LDA predicts that TiMo₂Ru₃ (P4/mmm) (remark: doubtful: it includes the strain energy of another functional's geometry) has a heat of formation of -0.10 eV/atom.
HSE06 gives Mg3ZnCd (Imm2) an atomic volume of 21.3 Å3/atom.
PET-MAD-S 1.6 (machine-learned potential) predicts that MnRe₃Ga₄Si₄ (I4mm) (-1.5% [110] uniaxial strain) (remark: without LO-TO splitting) has a highest optical phonon frequency at Γ of 440 1/cm.
MS1 predicts that Mg₂B₃ (C2/m) has a theoretical bandgap energy of 0.00 eV.
BEEF-vdW predicts that K₂RhO₂F (P-3m1) has a heat of formation of -1.64 eV/atom.
LDA gives Sc4S4TeSe (Imm2) (remark: doubtful) a CBM effective mass of 3.28 m0.
evGW0@r2SCAN predicts that CsAgSnCl₆ (P312) ([11-20], [1-100] shear strain component = +6.75%) has a theoretical bandgap energy of 4.96 eV.
r²SCAN predicts that CoPd₅GeSi₂ (Amm2) has an atomic volume of 14.0 Å3/atom.
SevenNet-l3i5 (machine-learned potential) gives TiPdGe (P-6m2) a heat of formation of -0.62 eV/atom.
SevenNet-0 (machine-learned potential) predicts that Ir2PdLi3 (Cmmm) has a frequency of the lowest Γ-point optical mode (negative values denote imaginary frequencies) of 31.49 1/cm.
HSE06 gives MgZnSeS (I41md) a heat of formation of -1.03 eV/atom.
r²SCAN predicts that W₃Ta₈Mo (Immm) (at a pressure of 4 GPa) has a theoretical bandgap energy of 0.00 eV.
PBEsol predicts that In₃BN₄ (P-43m) has a heat of formation of -0.03 eV/atom.
PET-OMat-S (machine-learned potential) gives Ga2NP (P3m1) (+1.2% biaxial strain in the (10-10) plane) an atomic volume of 16.4 Å3/atom.
evGW0@r2SCAN predicts that Sc₂Si₄O₁₁ (P-1) (cell parameters taken from Al₂Si₄O₁₁) has a theoretical bandgap energy of 7.80 eV.
PBEsol+DMFT predicts that TaW₂Mo (Immm) has a maximum long-time d-shell magnetic moment in the paramagnetic phase of 0.068 μ_B, a maximum equal-time d-shell moment of 1.710 μ_B and a quasiparticle mass enhancement of 1.018.